First-principles data

linear response in r²SCAN predicts that S<sub>4</sub>Sc<sub>3</sub> (#139) has an electron-phonon coupling constant λ of 0.26.
linear response in PBEsol gives Ba<sub>2</sub>KNb<sub>3</sub>O<sub>9</sub> (#164) an electron-phonon coupling constant λ of 0.18.
linear response in r²SCAN predicts that CHf<sub>6</sub>N<sub>5</sub> (#12) has an electron-phonon coupling constant λ of 0.59.
linear response in r²SCAN gives Hf4GaC2 (P63/mmc) an electron-phonon coupling constant λ of 0.34.